{"formula": "SiClCH3 on Si-terminated Mo3Si(110)", "xc": "rev-vdW-DF2", "remark": "this method missed its lab check", "ΔE_form (ref. CH4(g), SiH4(g), HCl(g), H2(g)) [eV]": -1.60}
{"formula": "one HCl molecule on free-standing monolayer h-BN with a ten-atom hole (two fused rings) whose 8 rim atoms each carry one H", "case": "the relaxed defect's two sides differ, and one is called the upper, in its physisorption well on the upper side", "xc": "r2SCAN+rVV10", "height of its centre of mass above the sheet's mid-plane [Å]": 2.55, "in-plane c.m. offset from the middle of the defect [Å]": 1.91, "angle between the line from the molecule's Cl to its H and the normal that points away from the sheet [degrees]": 142, "net molecular charge (Bader) [e]": -0.05, "smallest separation between hydrogen in the molecule and nitrogen in the sheet [Å]": 2.01, "Cl-H bond length in the molecule [Å]": 1.302}
{"formula": "Ru(0001)-(2×2) with 0.25 ML of O in hcp sites", "case": "surface Ru atom (bonded to 9 Ru, and to C of the adsorbate; 1.2 Å below the adsorbate-free surface's top heavy atom) beside intact adsorbed (2,4-dimethylpentadienyl)(ethylcyclopentadienyl)ruthenium, adsorption density 0.99 nm⁻²", "xc": "r2SCAN+rVV10", "minimum bond distance r_min(Ru–Ru) [Å]": 2.60, "d_max(Ru–Ru) [Å]": 2.72, "r(Ru_surf–C_ads) [Å]": 2.31}
{"formula": "polar orthorhombic (Pca21) ZrO2 with Ge on 6.25% of the cation sites and uncompensated vacancies on 3.12% of the O sites", "case": "stress-free, one quasi-random Zr30Ge2O62 cell, single domain, axis 1 the long one and 3 along the polarization as counted from fluorite", "xc": "r2SCAN", "remark": "not checked against measurements; functionals disagree widely", "d33 [pm/V]": -2.3, "effective d33,f of a film clamped by its substrate, along c [pm/V]": -4.58}
{"formula": "conversion of [Zn(H2O)6]²⁺ to dissolved [Zn(C3H2O4)(H2O)4] in water with uptake of one C3H2O4²⁻ and loss of 2 H2O", "case": "ligand, in any protonation state: malonate", "xc": "LC-ωPBE-D3(BJ)/SMD//B3LYP-D4 with no outer waters", "remark": "the same calculation in ωB97M-V/SMD missed its lab check; the method's mean absolute error on like measurements is 8.8 log units", "common logarithm of the equilibrium binding constant at 25 °C": 13.4}
{"formula": "CO2 on Si(100)-(2×1) with each dimer atom capped by a single H", "case": "coverage 0.85 per nm², reacted: 1 of its O on 1 Si, its C on 1 Si, inserted into a surface bond, and in the surface 1 Si-Si bond opened", "xc": "rev-vdW-DF2//r2SCAN+rVV10", "remark": "not checked against measurements; other products may be lower", "ΔE_ads, reactive, from the gas phase (exothermic < 0) [eV]": -0.29}
{"formula": "amorphous Hf2Si2O5N2", "case": "reaction Si-N + H2O → Si-OH + H-N of one molecule with one Si-N bond, at one 1.7 Å bond picked as typical, with the attacked Si bonded to 2 O and 2 N, and the leaving N to 3 Si at angles of 122° and 123° to the bond", "xc": "PBE0-D3(BJ) on r2SCAN+rVV10 geometries", "remark": "barely checked against measurements; a learned potential made the glass; other bonds change too; probably about 0.2 eV too low, to judge by coupled cluster on molecules; the search is unsure in glasses with a metal; the highest of 2 saddles; includes the molecule's move from another atom, where it may react more easily; the attacked bond doesn't fully break; a higher saddle may lie on the way", "activation energy relative to the molecule's lowest-energy state next to the bond [eV]": 2.74}
{"formula": "GaN with dual cation substitution by Mg (33.3%) and Nb (16.7%) in the layered-hexagonal (h-BN-type) phase, layers held planar", "case": "σ = 0, single SQS configuration, Ga24Mg16Nb8N48", "xc": "PBEsol", "remark": "not checked against measurements", "a-axis length [Å]": 3.472, "unit-cell dimension along the c axis [Å]": 4.443}
{"formula": "a-SiOCN containing 11 at.% H (Si40O40N18C10H14 cell)", "case": "reaction Si-N + NH3 → Si-NH2 + H-N of one molecule with one Si-N bond, for cleavage of one 1.8 Å bond selected for low transition-state energy, the Si under attack bound to 1 O, 2 N and 1 C, the leaving N to 3 Si at 111° and 131° from the bond", "xc": "rev-vdW-DF2 on r2SCAN+rVV10 geometries", "remark": "barely checked against measurements; the glass is a bond-switching model; other bonds change too; probably about 0.2 eV too low, to judge by coupled cluster on molecules; includes the molecule's move from another atom, where it may react more easily", "activation energy relative to the molecule's lowest-energy state next to the bond [eV]": 0.76}
{"formula": "Si dangling bond (backed by two Si and one O) with added OH near the interface of HfO2/SiO2 on Si(001)", "case": "interface 1 (SiO2 on the upper Si(001) face), 0.6 Å into the Si", "xc": "HSE06", "remark": "one site in one model; the site was built around H, so may be tight; a lower structure may be missing; not checked against measurements", "E_B vs. free OH radical, positive if bound, constant charge 0 [eV]": 4.82, "binding energy (positive if bound) relative to a free OH radical (Fermi level at the VBM of Si) [eV]": 4.42, "binding energy (positive if bound) relative to a free OH radical (Fermi level at mid-gap of Si) [eV]": 4.82, "binding energy (positive if bound) relative to a free OH radical (Fermi level at the CBM of Si) [eV]": 4.82}
{"formula": "Cs (cesium)", "sg": "No. 229", "xc": "r2SCAN + Boltzmann transport with electron-phonon scattering", "phonon-limited electrical resistivity at 295 K [uOhm cm]": 9.32, "EMFP at 295 K (ρλ product / phonon-limited resistivity) [nm]": 33.7}
{"formula": "amorphous HfO2 surface with an OH density of 6.7 nm⁻²", "case": "inhibitor layer of pyridine (bound by pyridine → pyridine*), A = 1.19 nm² per cell", "xc": "r2SCAN+rVV10", "remark": "this method missed its lab check on layers' densities and losses; one patch of a glass that a learned potential made; this layer may not form", "ΔE_rxn per added molecule, 0 → 0.8 nm⁻² [eV]": -1.37}
{"formula": "Ti-substituted HfO2 with the tetragonal P42/nmc structure and an Ti cation fraction of 9.38%", "case": "σ = 0, single SQS configuration, Hf29Ti3O64", "xc": "LDA", "remark": "not checked against measurements; the tetragonal cell is distorted, and is tetragonal only on average", "shortest pseudocubic lattice parameter [Å]": 4.988, "second-longest pseudocubic lattice parameter [Å]": 5.005, "max(a_pc, b_pc, c_pc) [Å]": 5.121}
{"formula": "transfer of one hydrogen atom from adsorbed CH3NCH2 to the Mo/N-terminated β-Mo2N(001) surface to leave adsorbed CH2NCH2", "xc": "optB88-vdW//rev-vdW-DF2", "remark": "not checked against measurements; the program warned about an electronic state", "ΔE_rxn (species adsorbed separately) [eV]": -0.07}
{"formula": "the gas-phase reaction WOCl4 → WCl4 + O", "xc": "rev-vdW-DF2//PBE0-D3(BJ)", "remark": "not checked against measurements", "enthalpy change for the reaction at 298 K [kJ/mol]": 663.6}
{"formula": "AlN", "sg": "P63mc", "case": "wurtzite structure, in compression along [10-10], other stresses relaxed", "xc": "r2SCAN", "energy increase ΔE over the unstrained state at 12% compressive strain [meV per atom]": 157.1, "energy increase ΔE over the unstrained state at 14% compressive strain [meV per atom]": 205.9, "energy increase ΔE over the unstrained state at 15% compressive strain [meV per atom]": 230.5, "energy increase ΔE over the unstrained state at 16% compressive strain [meV per atom]": 254.2}